* ilmenite nickel titanium trioxide in No. 148, uniaxial [0001] strain of -1.5%, laterally clamped: PBEsol+DMFT (remark: not the ground state) theoretical E_gap 3.18 eV
* PbZrO3 in P21/m, at 16 GPa: DD-RSH-CAM theoretical E_gap 4.15 eV
* Pt₂AuAg₃ in No. 123, external pressure of 3 GPa: r2SCAN+SOC theoretical E_gap 0.00 eV
* PbSnS₂ in No. 8: PBE0 theoretical E_gap 1.30 eV; vs measured: PbSnS2 (Pnma): optical gap = 1.05 eV
* FrCdI2Cl in P4/mmm: optPBE-vdW (remark: doubtful: the gap is so narrow that the bands may be crossed or inverted) theoretical E_gap 0.10 eV
* barium metatantalate in No. 55: N12 theoretical E_gap 3.19 eV; vs measured: BaTa2O6 (orthorhombic): band gap = 4.1 eV
* Li₂CdGeSe₂Te₂ in No. 42: PBEsol theoretical E_gap 0.52 eV
* TiCoS₂ in No. 162: r2SCAN+rVV10 theoretical E_gap 0.00 eV